Simulation summary

[r²SCAN ΔSCF on r²SCAN+rVV10 geometries] H-covered Si(100)-p(2×1) with all dimers doubly occupied (one H per dimer Si), N atom (in C6H19AlN3; bonded to 2 C and Al; one of 2 alike) of reacted Al(NMe2)3 (turned into C6H19AlN3 (with H from the slab, on Si)), areal coverage of 0.85 per square nanometer (remark: not checked against measurements; other products may be lower): N 1s core-electron binding energy shift (ΔCEBE) from N bonded to 2 C and Al in an isolated Al(NMe2)3 molecule = -1.10 eV, initial-state part of the N 1s shift (relative to N bonded to 2 C and Al in gaseous Al(NMe2)3) = 0.16 eV, final-state (screening) part of the N 1s shift (relative to N bonded to 2 C and Al in gaseous Al(NMe2)3) = -1.26 eV
[PBEsol ΔSCF on r²SCAN+rVV10 geometries] am-SiO2 with a surface OH concentration of 4.1 per nm², N atom (in C6H16N, which has no bond to the surface; bonded to H and 3 C; donating an H bond to O) of reacted NEt3 (turned into C6H16N (with H from the slab, with no bond to the surface)), areal coverage of 0.69 per square nanometer (remark: not checked against measurements; one small patch, and a learned potential made the glass; the surface is metastable, as it has a lower form; other products may be lower): core-level N 1s binding-energy shift (relative to N bonded to 3 C in gaseous NEt3) = 2.63 eV
[HSE06 ΔSCF on r²SCAN+rVV10 geometries] hydroxylated α-Al2O3(0001) termination with 15.3 μ-OH/nm², N atom (in C3H8HfN; bonded to 2 C and Hf) of the adsorbed product of the step O-H* + (O)2Hf(NEtMe)2* → (O)3Hf(NEtMe)* + HNEtMe (earlier: Hf(NEtMe)4 binds at O-H and loses NEtMe as HNEtMe, then the grafted group loses NEtMe as HNEtMe to another O-H), areal coverage of 0.73 per square nanometer (remark: not checked against measurements; the product may have lower forms): ΔBE(N 1s) relative to N bonded to 2 C and 1 Hf in Hf(NEtMe)4(g) = -1.12 eV
[PBEsol ΔSCF on r²SCAN+rVV10 geometries] monoclinic HfO2(-111) hydroxylated to 2.3 bridged and 2.3 terminal OH groups/nm², N atom (bonded to 2 C and Zr; one of 2 alike) of intact adsorbed Zr(NMe2)4, areal coverage of 0.76 per square nanometer (remark: not checked against measurements; at best metastable, as a reacted form is lower): N 1s XPS chemical shift referenced to nitrogen bonded to 2 C and Zr in gaseous tetrakis(dimethylamido)zirconium(IV) = -0.17 eV
[PBEsol ΔSCF on r²SCAN geometries] α-GaN, B_Ga defect, charge 0, atom: N with 1 B at 1.66 Å and 3 Ga at 2.00 Å, 1.7 Å from the defect (remark: such values missed their lab check): N 1s core-electron binding energy shift (ΔCEBE) relative to the pristine lattice = 0.20 eV
[r²SCAN ΔSCF] sinoite (N2OSi2), V_O-V_O, charge +2, atom: N with 3 Si at 1.65 to 1.77 Å, 2.7 Å from the defect (remark: such values missed their lab check): N 1s core-electron binding energy shift (ΔCEBE) relative to the pristine lattice = 2.02 eV, initial-state contribution to the N 1s core-level shift relative to the perfect crystal = 2.17 eV, final-state contribution to the N 1s core-level shift relative to the perfect crystal = -0.15 eV
[r²SCAN ΔSCF on r²SCAN+rVV10 geometries] bare Ru(0001), N atom (in N2; bonded to N, and to Ru of the surface) of reacted N2O (split into N2 (on Ru) and O (on Ru)), coverage 0.99 per nm² (remark: not checked against measurements; other products may be lower): N 1s binding energy shift relative to N bonded to N in gas-phase N2O, after adding the work function of the adsorbate-free surface = -3.12 eV, initial-state contribution to the N 1s core-level shift relative to N bonded to N in gas-phase N2O (work function of the adsorbate-free surface added) = 1.24 eV, final-state term of the N 1s CLS (ref. N bound to N in gas-phase N2O, adsorbate-free surface WF added) = -4.36 eV
[PBEsol ΔSCF on r²SCAN+rVV10 geometries] pristine Rh(111), N atom (bonded to 3 F, and to Rh of the surface) of intact adsorbed NF3, areal coverage of 1.01 per square nanometer (remark: not checked against measurements; at best metastable, as a reacted form is lower): ΔBE(N 1s) vs. N bonded to 3 F in gas-phase NF3, after adding the work function Φ of the adsorbate-free surface = -4.27 eV
[r²SCAN ΔSCF] wurtzite AlN, B_Al-V_Al, charge -3, atom: N with 1 B at 1.50 Å and 2 Al at 1.84 to 1.85 Å, 1.5 Å from the defect (remark: such values missed their lab check): N 1s core-electron binding energy shift (ΔCEBE) relative to the pristine lattice = -2.50 eV, initial-state contribution to the N 1s core-level shift relative to the perfect crystal = -2.44 eV, final-state contribution to the N 1s core-level shift relative to the perfect crystal = -0.06 eV
[HSE06 ΔSCF on r²SCAN geometries] beta-N4Si3, Mg_Si-O_i, charge -2, atom: N with 1 O at 1.51 Å, 2 Si at 1.71 Å and 1 Mg at 2.02 Å, 1.5 Å from the defect (remark: such values missed their lab check): N 1s BE shift referenced to the same crystallographic site in the pristine host = 0.04 eV, N 1s core-level binding energy shift relative to the average over N sites in the perfect crystal = 0.14 eV
[PBEsol ΔSCF on HSE06 geometries] slab of Al0.25Ga0.75N with Si3N4-covered polar faces, N atom (bonded to 1 H at 1.04 Å, 2 Si at 1.78 to 1.89 Å and 1 Ga at 2.19 Å; 3.2 Å from the defect's centre; 1.5 Å into the amorphous Si3N4 from the interface at the metal face (0001) of Al0.25Ga0.75N) at interstitial H (charge +1; 1.5 Å into the amorphous Si3N4 from the interface at the metal face (0001) of Al0.25Ga0.75N) in a stack (remark: atoms' shifts narrowly missed their lab check; one small model of the interface; includes this model's interface dipole): N 1s binding energy shift referenced to the average in the interior of defect-free Al0.25Ga0.75N = 1.58 eV, initial-state term of the N 1s XPS chemical shift, measured from the mean peak position within the Al0.25Ga0.75N layer of the defect-free model = 1.09 eV, screening part of ΔBE(N 1s) vs. avg. BE inside defect-free Al0.25Ga0.75N = 0.49 eV
[HSE06 ΔSCF on r²SCAN+rVV10 geometries] amorphous Ta2O5 with 4.7 OH per nm², N atom (in C6H18N3Ti; bonded to 2 C and Ti; accepting an H bond from O; one of 3 alike) of the adsorbed product of the step O-H* + Ti(NMe2)4 → O-Ti(NMe2)3* + HNMe2, coverage 0.79 per nm² (remark: not checked against measurements; one small patch, and a learned potential made the glass; the surface is metastable, as it has a lower form; the product may have lower forms): N 1s CLS vs. N bonded to 2 C and Ti in gaseous tetrakis(dimethylamido)titanium(IV) = -0.56 eV
[r²SCAN ΔSCF on r²SCAN+rVV10 geometries] pristine Ir(111), N atom (bonded to H, C and N) of intact adsorbed benzotriazole, areal coverage of 0.98 per square nanometer (remark: not checked against measurements): core-level N 1s binding-energy shift (relative to N bonded to H, C and N in gaseous benzotriazole, after adding the adsorbate-free surface's work function) = -1.80 eV, initial-state part of the N 1s shift (relative to N bonded to H, C and N in gaseous benzotriazole, after adding the adsorbate-free surface's work function) = 1.16 eV, final-state (screening) part of the N 1s shift (relative to N bonded to H, C and N in gaseous benzotriazole, after adding the adsorbate-free surface's work function) = -2.96 eV
[r²SCAN ΔSCF on r²SCAN+rVV10 geometries] pristine Mo(110), N atom (in C10H24MoN3; bonded to C and Mo, and to 2 Mo of the surface; one of 2 alike) of reacted Mo(NtBu)2(NMe2)2 (split into C10H24MoN3 (on Mo) and C2H6N (on Mo)), areal coverage of 0.65 per square nanometer (remark: not checked against measurements; other products may be lower): core-level N 1s binding-energy shift (relative to N bonded to C and Mo in gaseous Mo(NtBu)2(NMe2)2, after adding the adsorbate-free surface's work function) = 0.14 eV, initial-state part of the N 1s shift (relative to N bonded to C and Mo in gaseous Mo(NtBu)2(NMe2)2, after adding the adsorbate-free surface's work function) = 2.25 eV, final-state (screening) part of the N 1s shift (relative to N bonded to C and Mo in gaseous Mo(NtBu)2(NMe2)2, after adding the adsorbate-free surface's work function) = -2.11 eV
[PBEsol ΔSCF on HSE06 geometries] Si4O5N2-on-silicon system with (001) substrate orientation, N atom (bonded to 4 Si at 1.79 to 2.02 Å; 5.9 Å from the defect's centre; 1.7 Å into the amorphous Si4O5N2 from the interface) at a Si vacancy (charge 0; 1.8 Å into the Si from the interface) in a stack (remark: atoms' shifts narrowly missed their lab check; one small model of the interface; atoms move off their sites; not converged with the cell's size): N 1s BE shift (reference: mean peak position inside the amorphous Si4O5N2, defect absent) = 0.71 eV, nitrogen 1s chemical shift excluding final-state screening, referred to the average photoemission line inside the amorphous Si4O5N2 film without the defect = 1.50 eV
[r²SCAN ΔSCF on HSE06 geometries] slab of GaN with Si3N4-covered polar faces, N atom (bonded to 2 Si at 1.60 to 1.62 Å with an angle of 144°; 2.8 Å from the defect's centre; 3.5 Å into the amorphous Si3N4 from the interface at the Ga face (0001) of GaN) at an N vacancy (charge -1; 5.1 Å into the amorphous Si3N4 from the interface at the Ga face (0001) of GaN) in a stack (remark: atoms' shifts narrowly missed their lab check; one small model of the interface; includes a wider rearrangement of the stack): ΔBE (N 1s, same atom, with defect minus without) = -2.62 eV